{"formula": "gallium nitride (GaN)", "sg": "P63mc, #186", "case": "B4 structure, tensile axis ∥ [10-11], uniaxial stress state", "xc": "HSE06 on r2SCAN geometries", "remark": "the same calculation in r2SCAN missed its lab check", "ideal tensile strength estimated at the r2SCAN peak strain [GPa]": 37.9}
{"formula": "bare amorphous InGaZnO4", "case": "surface O atom (bonded to Ga and 2 In; 2.9 Å below the adsorbate-free surface's top heavy atom) beside reacted InEt3 (split into C4H10In (on O) and C2H5 (on In)), coverage 0.86 per nm²", "xc": "r2SCAN ΔSCF on r2SCAN+rVV10 geometries", "remark": "its lab check passed, but had no case like this; one small patch, and a learned potential made the glass; other products may be lower", "O 1s core-electron binding energy (CEBE) from the adsorbate-free substrate's vacuum level on a scale anchored to one measured line [eV]": 535.94, "XPS chemical shift of O 1s from the substrate component [eV]": -0.10, "O 1s CLS in the initial-state approximation, relative to the substrate peak [eV]": 0.08, "relaxation contribution to the O 1s chemical shift with respect to the substrate peak [eV]": -0.18}
{"formula": "amorphous SiO2 with 4.1 Si-CH3 per nm²", "case": "C atom (bonded to 3 H and O; C-O 1.42 Å; one of 2 alike) of intact adsorbed Hf(OMe)4, coverage 0.69 per nm²", "xc": "HSE06 ΔSCF on r2SCAN+rVV10 geometries", "remark": "its lab check passed, but had no case like this; one small patch, and a learned potential made the glass", "C 1s core-electron binding energy (CEBE) from the adsorbate-free substrate's vacuum level on a scale anchored to one measured line [eV]": 290.76}
{"formula": "gas-phase reaction SiCl(CH3)3 + SiH3OH → Si(CH3)3(OSiH3) + HCl", "case": "second reactant: a molecular model of a lone silanol, in its smallest model; surface modeled: silica", "xc": "r2SCAN-D4//ωB97X-D3(BJ)", "remark": "not checked against measurements", "enthalpic barrier at 298 K from infinitely separated reactants along the singlet reaction path [kJ/mol]": 101.1}
{"formula": "CH3C(CH2)(CH3)N* → CH3C(CH3)N* + CH2* on W(110)", "xc": "harmonic transition-state theory on RPBE//rev-vdW-DF2", "log10 k_fwd (s⁻¹) at 200 °C": 7.7, "log10 k_fwd (s⁻¹) at 300 °C": 8.7, "log10 k_fwd (s⁻¹) at 400 °C": 9.5, "log10 of the site-normalized backward rate constant in s⁻¹ at unit coverages, 300 °C": 3.7}
{"formula": "alpha-alumina", "case": "oxygen divacancy, charge +1, spin 1/2, about Ci symmetry, nucleus: O with 4 Al at 1.87 to 1.96 Å, 3.22 Å from the atom with the most spin, mean of 2 alike", "xc": "DFT-HSE06", "¹⁷O principal hyperfine coupling constant (smallest in magnitude) [MHz]": -11.8, "¹⁷O HFC principal value A_ii (second largest in magnitude) [MHz]": -11.8, "¹⁷O A-tensor eigenvalue of largest magnitude [MHz]": -20.5, "core spin-polarisation contribution to A_iso(¹⁷O) [MHz]": 2.04}
{"formula": "one Ru atom on free-standing pristine monolayer 1T-PtSe2", "xc": "rev-vdW-DF2 on r2SCAN+rVV10 geometries", "remark": "not checked against measurements; may not be converged; a trap on the path costs more to leave", "E_b for penetration through the sheet, from the landing site [eV]": 0.40}
{"formula": "MoF6(a) + H(a) → MoF5(a) + HF(a) step on a β-Mo2N(001) slab with both Mo and N in the terminating layer", "xc": "rev-vdW-DF2", "remark": "the saddle has no imaginary mode on a rigid slab; a lower path, on which other bonds change too, may exist", "TS Mo···F distance (bond cleavage) [Å]": 1.97, "transition-state F–H distance for the bond being formed [Å]": 1.58, "Q_ads^TS (Bader, net) [e]": -1.24, "zero-point vibrational energy correction to the forward reaction barrier [eV]": 0.18}